Computed values

LaPt3B [Pm-3m] was studied in r²SCAN+rVV10, where its density ρ equals 14.43 g cm⁻³, its formation energy with respect to competing phases equals 255 meV atom⁻¹, its E$_{coh}$ per atom equals 6.49 eV/atom and its N(E$_F$) equals 0.59 per eV per atom.

Within DFT-r2SCAN, Al$_8$Re$_4$La [I4/mmm, No. 139] is found to have a net spin moment of 0.00 Bohr magnetons per atom.